With MACE-MPA-0+D3(BJ) (machine-learned potential), we obtain for K2SeBr6 [Fm-3m] (-2% uniaxial strain along [110]) an E_strain of 0.938 meV/atom and a uniaxial stress σ (positive in tension) of -0.506 GPa.
With MACE-MPA-0+D3(BJ) (machine-learned potential), we obtain for ordered CdS0.5Se0.5 [Cm] (+1% biaxial strain in the (100) plane, other dimensions held) an E_strain of 1.762 meV/atom and an average in-plane stress (tensile positive) of 1.021 GPa.
With MACE-MPA-0+D3(BJ) (machine-learned potential), we obtain for MgH4ZnO4 [P2/m] (+2.4% biaxial strain in the (100) plane) an E_strain of 5.443 meV/atom and an average in-plane stress (tensile positive) of 4.320 GPa.
Calculations on AlFe2Mo [I4/mmm] (-3% biaxial strain in the (001) plane) with EAM (force field) (remark: doubtful) yield an E_strain of 12.66 meV/atom and an average in-plane stress (tensile positive) of -4.800 GPa.